Task: estimate the SOGGA result for cubic BeHg3S4 in P-43m, No. 215.
Answer: hole effective mass (harmonic mean over directions) 0.856 mₑ and maximum zone-centre vibrational frequency of the computational cell 492.1 cm-1

Q: What does WC give for hexagonal LiAlS2 in P6_3/mmc, No. 194?
A: The hole effective mass (harmonic mean over directions) is 0.788 mₑ.